Calculated properties

compound	symmetry	case	method	result	lab value
ordered Cd0.25Mg0.75S0.75Te0.25	P3m1, #156	-	r²SCAN	lattice constant a 4.187 Å; lattice constant c 13.59 Å; density 3.292 g/cm³; mean distance to the nearest neighbour 2.505 Å; shortest distance from S to its first shell of neighbours 2.443 Å; longest distance from S to its first shell of neighbours 2.557 Å	-
Ge3Si3N8	P-6	-1.5% biaxial strain in the (0001) plane	PBEsol	lattice constant a 7.716 Å; lattice constant c 3.015 Å; density 4.425 g/cm³; mean distance to the nearest neighbour 1.753 Å; shortest distance from Si to its first shell of neighbours 1.718 Å; longest distance from Si to its first shell of neighbours 1.750 Å	-
InAuNiSn	P3m1	-	PBEsol	lattice constant a 4.127 Å; lattice constant c 5.207 Å; density 10.58 g/cm³; mean distance to the nearest neighbour 2.612 Å	-
Zr2MnAs2	P63/mmc	-	PBE	lattice constant a 4.121 Å; lattice constant c 12.05 Å	-
LaYCo4P4	C2/m, #12	spins ferromagnetic	PBE	lattice constant a 10.40 Å; lattice constant b 3.893 Å; lattice constant c 7.789 Å; density 6.669 g/cm³; mean distance to the nearest neighbour 2.389 Å; β of the conventional cell 112.0 °	-
PtNi3Si4	Pm, #6	+1.5% biaxial strain in the (001) plane	r²SCAN	lattice constant a 5.314 Å; lattice constant b 3.452 Å; lattice constant c 5.641 Å; density 7.759 g/cm³; mean distance to the nearest neighbour 2.308 Å; shortest distance from Pt to its first shell of neighbours 2.378 Å	-
Co2AgCu	R3m, #160	+1% biaxial strain in the (0001) plane	PBEsol	lattice constant a 2.623 Å; lattice constant c 25.16 Å; density 9.613 g/cm³; mean distance to the nearest neighbour 2.472 Å; shortest distance from Cu to its first shell of neighbours 2.518 Å; longest distance from Cu to its first shell of neighbours 2.721 Å	-
Er3Mn6Ge2	Im-3m, #229	-	PBE	lattice constant a 9.046 Å	-
NbWS2Se2	-	atomically thin sheet	PBEsol	lattice constant a 3.295 Å; lattice constant b 5.717 Å; mean distance to the nearest neighbour 2.451 Å; height between the outermost atoms 3.241 Å	-
MnRuCo2Pt2Ni2	P4/mmm, #123	-	PBE	lattice constant a 3.780 Å; lattice constant c 14.42 Å; density 12.60 g/cm³; mean distance to the nearest neighbour 2.543 Å; shortest distance from Ru to its first shell of neighbours 2.458 Å; longest distance from Ru to its first shell of neighbours 2.765 Å	-
HfPtSe4	P2/m, #10	-1.2% biaxial strain in the (100) plane	PBE+D3(BJ)	lattice constant a 5.944 Å; lattice constant b 3.698 Å; lattice constant c 6.036 Å; density 8.636 g/cm³; mean distance to the nearest neighbour 2.572 Å; shortest distance from Pt to its first shell of neighbours 2.541 Å	-
Fe6AlAsN2	I-42m, #121	-	PBE	lattice constant a 5.198 Å; lattice constant c 7.771 Å; density 7.355 g/cm³; mean distance to the nearest neighbour 2.003 Å	-
RuCo4Si10	R-3m, #166	-3% uniaxial strain along [0001]	PBE	lattice constant a 3.825 Å; lattice constant c 46.71 Å; density 5.198 g/cm³; mean distance to the nearest neighbour 2.296 Å; shortest distance from Ru to its first shell of neighbours 2.429 Å; longest distance from Ru to its first shell of neighbours 2.494 Å	-
Hf5NbC6	C2/m, #12	+2.4% biaxial strain in the (001) plane	r²SCAN	lattice constant a 5.773 Å; lattice constant b 10.00 Å; lattice constant c 5.598 Å; density 11.57 g/cm³; mean distance to the nearest neighbour 2.314 Å; shortest distance from Hf to its first shell of neighbours 2.326 Å	-
GeBiGaTe4	R3m, #160	+1% biaxial strain in the (0001) plane	rev-vdW-DF2	lattice constant a 4.269 Å; lattice constant c 39.71 Å; density 6.850 g/cm³; mean distance to the nearest neighbour 2.951 Å; shortest distance from Bi to its first shell of neighbours 3.063 Å; longest distance from Bi to its first shell of neighbours 3.271 Å	-
ordered NaCl0.8Br0.2	R-3m, #166	-	PBEsol	lattice constant a 4.002 Å; lattice constant c 49.02 Å; density 2.467 g/cm³; mean distance to the nearest neighbour 2.820 Å; shortest distance from Na to its first shell of neighbours 2.809 Å; longest distance from Na to its first shell of neighbours 2.914 Å	-
Zr2Ni	I4/mcm, #140	-1.2% biaxial strain in the (001) plane	LDA	lattice constant a 6.291 Å; lattice constant c 5.159 Å; density 7.844 g/cm³; mean distance to the nearest neighbour 2.650 Å; shortest distance from Zr to its first shell of neighbours 2.685 Å; longest distance from Zr to its first shell of neighbours 3.330 Å	unstrained Zr2Ni (I4/mcm): density 7.234 g/cm³ (single crystal, 293 K); unstrained Zr2Ni (tetragonal, I4/mcm): a = 6.425, c = 5.299 Å (X-ray diffraction)
ordered Sn0.5Si0.5O2	Pmn21, #31	+1.5% biaxial strain in the (100) plane	PBEsol	lattice constant a 2.934 Å; lattice constant b 9.241 Å; lattice constant c 4.496 Å; density 5.742 g/cm³; mean distance to the nearest neighbour 1.877 Å; shortest distance from Sn to its first shell of neighbours 2.006 Å	-
MoCrC2	P63/mmc, #194	+0.5% biaxial strain in the (0001) plane	PBEsol	lattice constant a 2.810 Å; lattice constant c 10.84 Å; density 7.703 g/cm³; mean distance to the nearest neighbour 2.079 Å; shortest distance from C to its first shell of neighbours 2.043 Å; longest distance from C to its first shell of neighbours 2.189 Å	-
WVSeTe3	P3m1, #156	-	rev-vdW-DF2	lattice constant a 3.487 Å; lattice constant c 13.67 Å; density 8.034 g/cm³; mean distance to the nearest neighbour 2.656 Å; shortest distance from Se to its first shell of neighbours 2.573 Å; longest distance from Se to its first shell of neighbours 2.573 Å	-
TlCuTiN2	P-4m2	-	PBEsol	lattice constant a 3.589 Å; lattice constant c 6.238 Å; density 7.104 g/cm³; mean distance to the nearest neighbour 2.170 Å	-
PtPd2NiGe4	Pm	-3% biaxial strain in the (001) plane	PBE	lattice constant a 5.521 Å; lattice constant b 3.524 Å; lattice constant c 6.409 Å; density 10.08 g/cm³; mean distance to the nearest neighbour 2.452 Å; shortest distance from Pd to its first shell of neighbours 2.424 Å	-
In3Cu5O4	Cm, #8	-	PBEsol	lattice constant a 5.898 Å; lattice constant b 6.163 Å; lattice constant c 10.23 Å; density 6.486 g/cm³; mean distance to the nearest neighbour 1.912 Å; β of the conventional cell 90.84 °	-
MgCdZnO3	Cm, #8	+0.5% biaxial strain in the (001) plane	r²SCAN	lattice constant a 12.40 Å; lattice constant b 3.357 Å; lattice constant c 7.954 Å; density 5.194 g/cm³; mean distance to the nearest neighbour 2.004 Å; shortest distance from Mg to its first shell of neighbours 1.946 Å	-